[HSEsol] ordered ZnZr₀.₅Ti₀.₅O₃ [C2/m]: computed E_g (direct) = 4.097 eV
[LDA] Cu₂CaO₂ [I4₁/amd], uniaxially strained by +0.8% along [110]: computed E_g (direct) = 1.262 eV